Computed values

Ti(CH₃)Cl₃(a) → TiCl₃(a) + CH₃(a), Ti₅Si₃(0001), Si/Ti termination was studied in r2SCAN+rVV10//rev-vdW-DF2 (remark: the same calculation in rev-vdW-DF2 missed its lab check; a stray imaginary mode, so a lower structure may lie near; run without spin, with rev-vdW-DF2's change with spin added; the program warned about an electronic state; it probably has a faster way to split), where its transition-state energy relative to the gas-phase reactant equals -2.74 eV. outward migration of oxygen at Ir(100) (1.7 O atoms/nm², from its most stable site 2.15 to 4.3 Å deep to that up to 2.15 Å deep) was studied in r2SCAN+rVV10 on rescaled rev-vdW-DF2 geometries (remark: not checked against measurements; the real surface reconstructs, unlike this one; the saddle leads to a state with a displaced host atom; not the effective barrier, as the route passes a lower minimum that would trap the atom), where its saddle-point energy relative to the initial site, ZPE not included equals 1.01 eV. The reaction B-O + H2 → B-H + H-O of one molecule with one B-O bond in borosilicate glass with a 4:15 molar ratio of boron to silicon (model composition Si₃₀B₈O₇₂) (at one 1.37 Å bond picked for a low transition state, with the attacked B bonded to 3 O, and the leaving O to 1 B and 1 Si at an angle of 124° to the bond) was studied in r2SCAN+rVV10 (remark: this method missed its lab check on reaction energies; the glass is a bond-switching model), where its ΔGr (T = 25 °C, pi = 1 bar for every gas) equals 1.20 eV, its ΔGr (T = 400 °C, pi = 1 bar for every gas) equals 1.64 eV and its ΔGr (T = 900 °C, pi = 1 bar for every gas) equals 2.23 eV. Within HSE06-D3(BJ)//r2SCAN+rVV10, the ligand transfer F* + B(CH3)3 → CH3* + BF(CH3)2, which hands CH3 to a top Mg atom (originally bonded to 5 F) on (110) facet of MgF₂ (1.58 nm² cell) (remark: not checked against measurements; the product has a lower form) is found to have a reaction energy from the separated reactants to the separated products of 2.33 eV and a desorption energy of the gaseous reaction product of 1.08 eV.